[r²SCAN+rVV10] CaPdBi3 (Amm2): V/N = 28 Å3/atom
[hybrid DFT (HSE06)] Ac2CdCl8 (C2/m): computed energy band gap = 5.1 eV
[r²SCAN shifted to the HSE06 gap] SnB2S4 (P21/c): refractive index n for 589 nm light polarised at 41° to the c axis = 2.86, refractive index at 589 nm in a direction 20° from the a axis = 2.90, refractive index nb at 589 nm = 2.94
[hybrid DFT (HSE06)] Mg7Si8O22(O2) (C2/m): computed energy band gap = 5.7 eV
[DFT (r2SCAN)] Ca3PtP2 (Pnma): spin-orbit-corrected cohesive energy E_coh = 4.24 eV atom⁻¹
[DFT (r2SCAN)] MgHf2Ti3N6 (C2/m): EFG Vzz (Mg) = -0.08 ×10²¹ V/m², EFG asymmetry parameter η at the Mg site = 0.93, Mg quadrupolar coupling magnitude = 0.405 MHz, highest NQR transition frequency for Mg = 0.109 MHz, EFG Vzz (Hf) = -0.99 ×10²¹ V/m², EFG asymmetry parameter η at the Hf site = 0.61
[DFT (r2SCAN)] NaTcMnAs2 (I-4m2): μ_Tc = 0.06 μB, μ_Mn = 3.38 μB, μ_As = -0.08 μB
[DFT (r2SCAN)] YZnAl (P-6m2): n(Y 4d) per atom summed over filled states = 2.4, barycentre of the filled part of the Y 4d band referenced to the Fermi energy = -1.89 eV, n(Zn 3d) per atom summed over filled states = 9.9, barycentre of the filled part of the Zn 3d band referenced to the Fermi energy = -7.35 eV, n(Al 3p) per atom summed over filled states = 2.7, barycentre of the filled part of the Al 3p band referenced to the Fermi energy = -2.20 eV
[DFT (r2SCAN)] InPS4 (I-4): average Bader volume per In atom = 18.8 Å3, average Bader volume per P atom = 10.2 Å3, average Bader volume per S atom = 30.2 Å3
[r²SCAN shifted to the HSE06 gap] KCd2Zn2As2P (R-3m): long-wavelength refractive index = 3.21, ion-clamped dielectric constant = 10.3, index of refraction n for 589 nm light = 3.86, optical anisotropy Δn in the long-wavelength limit = 0.331, Δn at 589 nm = 0.341, photon energy at which the direct absorption coefficient reaches 1 μm⁻¹ = 0.96 eV
[DFT (r2SCAN)] Ba4LaNb3O12 (Fmm2): logarithmic volume derivative of the magnetic moment = 2.10, hydrostatic bulk modulus = 137 GPa
[DFT (r2SCAN)] CaAl5 (P6/mmm): ratio of absorption cross-section to particle volume for a small sphere suspended in water at wavelengths of 400 to 700 nm = 9.0 μm²/μm³, ratio of absorption cross-section to particle volume for a small sphere suspended in water at wavelengths of 700 to 1350 nm = 2.8 μm²/μm³
[DFT (r2SCAN)] SrPdAu2Ge (Imm2): K0 = 86 GPa
[DFT (r2SCAN)] Ta5W4Ru (P4/mmm) (remark: metallic, and in good metals electrons carry most of the heat): ratio of bulk to shear moduli (K/G) = 2.82, speed of longitudinal sound waves = 4.71 km s⁻¹, transverse acoustic velocity = 2.31 km s⁻¹, Debye sound velocity vD = 2.60 km s⁻¹, ΘD = 303 K, minimum lattice thermal conductivity = 0.80 W/m-K
[DFT (r2SCAN)] PtCuSb (Cmce): Sb quadrupolar coupling magnitude = 113 MHz, highest NQR transition frequency for Sb = 31.3 MHz
[r²SCAN+rVV10] C5H8N2O2 (Pnma): ⟨q_Bader⟩(C) = 0.39 e, ⟨q_Bader⟩(H) = 0.27 e, ⟨q_Bader⟩(O) = -1.28 e, ⟨q_Bader⟩(N) = -0.78 e
[DFT (r2SCAN)] Pd6Ag2Sn (C2/m): bare plasma frequency ωpl = 4.85 eV, Fermi-surface rms average of vF = 6.33 ×10⁵ m/s, λ × ρ0 = 14.2 ×10⁻¹⁶ Ω m², lowest plasma frequency ωp = 4.41 eV, maximum plasma energy ħω_p = 5.16 eV, figure of merit ρλ along the optimal transport axis = 12.8 ×10⁻¹⁶ Ω m²
[r²SCAN shifted to the HSE06 gap] Gd3CuSiS7 (P63): photon energy at which the direct absorption coefficient reaches 1 μm⁻¹ = 2.99 eV, computed absorption onset relative to the band gap = 0.39 eV, photon energy at which the direct absorption coefficient reaches 10 μm⁻¹ = 3.17 eV, linear absorption coefficient (direct transitions, 589 nm) = 0.00 per μm, η_max of an ideal 0.5 μm thick solar cell (direct transitions only) = 4.6 %
[DFT (r2SCAN)] Ce3RuSn6 (Cmcm): n(Sn 5s) per atom summed over filled states = 1.4, barycentre of the filled part of the Sn 5s band referenced to the Fermi energy = -7.31 eV, n(Sn 5p) per atom summed over filled states = 2.6, barycentre of the filled part of the Sn 5p band referenced to the Fermi energy = -2.45 eV
[DFT (r2SCAN)] SrPdPt2Ga2 (P-3m1): formation enthalpy = -0.9 eV atom⁻¹
[DFT (r2SCAN)] ScHf2Zr4Ti (P4/mmm): modulus of rigidity (G) = 36.0 GPa, modulus of elasticity in tension = 95.2 GPa, ν = 0.32, mass per unit volume = 7.56 g/cm³, hydrostatic bulk modulus = 89.8 GPa, universal elastic anisotropy index = 1.1
[r²SCAN+U] K2Co(SeO3)2 (C2/m): magnetization M = 0.0 Bohr magnetons per atom
[DFT (r2SCAN)] ordered FeGa0.5Al0.5 (P4/mmm): magnetization M = 0.0 Bohr magnetons per atom
[DFT (r2SCAN)] MgScAlO4 (Imma): conduction-band effective mass along b = 0.72 m₀, effective electron mass in the a direction = 0.99 m₀, effective electron mass in the c direction = 2.2 m₀